Computed values

D019 Co$_3$Mo, vanadium incorporated on the Co sublattice, 1 in 18 / GGA-PBEsol / DOS within ~0.4 eV of E$_F$ 1.043 states/eV per atom / spin polarization P close to the Fermi level 0.04 % / total spin magnetic moment of the cell 1.67 Bohr magnetons / maximum atom-resolved spin moment 0.282 Bohr magnetons